monoclinic HfO2 (P21/c), As on O's site, on the O site with 3 Hf neighbours at a mean 2.08 Å, net spin 0 μB at charge +1 and 1 μB at charge 0 by HSE06 (remark: it has rearranged away from the named sites; one charge is never the lowest (negative U); the host also self-traps holes; such barriers missed their lab check, and real ones can be far lower) → classical capture barrier from the configuration-coordinate curves (hole capture at charge 0) 1.61 eV, Marcus capture barrier (hole capture at charge 0) 0.53 eV